DFT results

- Ta_Sn-doped Zn2SnO4 (P4122) at 25% site fraction, 3.1×10²¹ Ta/cm³, periodic array of neutral dopants, at the undoped r2SCAN lattice, no spin-orbit coupling: HSE06 on r²SCAN geometries (remark: this method missed its lab check; the Fermi level is uncertain) Fermi level position above the VBM 5.075 eV, optical band gap widening 1.849 eV
- InGaZnO4:Ta (R3m, 11.1% substitution on the Ga site, [Ta] = 1.4×10²¹ cm⁻³), crystal with Ga and Zn in separate layers, periodic array of neutral dopants, at the undoped r2SCAN lattice, site symmetry m, no spin-orbit coupling: LAK on r²SCAN geometries (remark: the same calculation in HSE06 missed its lab check; another form is close in energy, and other methods may prefer it) Fermi level position above the VBM 3.849 eV, optical band gap widening 1.874 eV, electron optical effective mass 0.642 m_0, intraband plasma frequency 2.42 eV
- P-4m2 GaAlAs2 doped with 1.4×10²¹ cm⁻³ Se (6.25% of the As sites), ordered alloy, periodic array of neutral dopants, at the undoped r2SCAN lattice, no spin-orbit coupling: r2SCAN (remark: the same calculation in HSE06 missed its lab check; the sampled k-points may miss some valleys) Fermi level position above the VBM 1.997 eV, optical band gap widening 0.501 eV, electron optical effective mass 0.376 m_0, intraband plasma frequency 2.24 eV
- β-phase Ga2O3 (C2/m) doped on Ga sites to Ta/(Ta + Ga) = 2.5 at.% (9.5×10²⁰ Ta atoms/cm³), periodic array of neutral dopants, site beside 6 O, at the undoped r2SCAN lattice, site symmetry m, no spin-orbit coupling: LAK on r²SCAN geometries (remark: the same calculation in HSE06 missed its lab check) Fermi level position above the VBM 4.328 eV, optical band gap widening 1.085 eV, electron optical effective mass 0.436 m_0, intraband plasma frequency 1.73 eV
- Sb_Sn-doped Zn2SnO4 (P4122) at 25% site fraction, 3.1×10²¹ Sb/cm³, periodic array of neutral dopants, at the undoped r2SCAN lattice, no spin-orbit coupling: LAK on r²SCAN geometries (remark: the same calculation in HSE06 missed its lab check) Fermi level position above the VBM 3.807 eV, optical band gap widening 1.542 eV, electron optical effective mass 0.616 m_0, intraband plasma frequency 2.63 eV
- crystalline Si3Ge (P-4m2) with 1.9×10²⁰ cm⁻³ of Bi impurities at 1.56% Ge-site occupancy, ordered alloy, periodic array of neutral dopants, at the undoped r2SCAN lattice, no spin-orbit coupling: LAK on r²SCAN geometries (remark: the same calculation in HSE06 missed its lab check; the sampled k-points may miss some valleys) Fermi level position above the VBM 1.065 eV, electron optical effective mass 0.454 m_0, intraband plasma frequency 0.756 eV
- CdS:Ga (wurtzite, P6₃mc) with Ga replacing 1.39% of the Cd atoms (2.8×10²⁰ cm⁻³), periodic array of neutral dopants, at the undoped r2SCAN+rVV10 lattice, no spin-orbit coupling: LAK on r²SCAN geometries (remark: the same calculation in HSE06 missed its lab check) Fermi level position above the VBM 2.595 eV, optical band gap widening 0.678 eV, electron optical effective mass 0.319 m_0, intraband plasma frequency 1.09 eV
- BP (F-43m) with C on 6.25% of the B sites (2.7×10²¹ cm⁻³), periodic array of neutral dopants, at the undoped r2SCAN lattice, no spin-orbit coupling: LAK on r²SCAN geometries (remark: the same calculation in HSE06 missed its lab check; the Fermi level is uncertain) Fermi level position above the VBM 2.127 eV